According to PBEsol, Pt substituting for Pd (next to 3 Ir and 9 Pd) in Ir2Pd3 [R-3m] (1 in 21) has a DOS within ~0.4 eV of E_F of 1.244 states/eV per atom.